Simulation summary

LDA predicts that Tl6Pd (space group P4/mmm) has a density of states within about 0.4 eV of the Fermi level of 0.481 states/eV per atom.